DFT results

At the r2SCAN level, Zr at the Hf position paired with C at the O position (Zr_Hf–C_O) in m-HfO2 (charge +3, at a 3-fold site of O, C1 symmetry) shows a mean separation of the defect's carbon atom from 2 neighbouring oxygen atoms of 1.400 Å and a net spin magnetic moment of 1 μB.